| crystal | functional | remark | electronic reaction energy ΔEr [eV] | Gibbs free energy of reaction at 200 °C and 1 bar partial pressure of each gas [eV] | Gibbs free energy of reaction at 300 °C and 1 bar partial pressure of each gas [eV] | Gibbs free energy of reaction at 400 °C and 1 bar partial pressure of each gas [eV] |
|---|---|---|---|---|---|---|
| reaction 1/2 ZrSi2(s) + SiH2I2(g) → 2 Si(s) + 1/2 ZrI4(g) + H2(g) | rev-vdW-DF2 | this method missed its lab check, putting depositions too far uphill | -0.45 | -0.66 | -0.70 | -0.74 |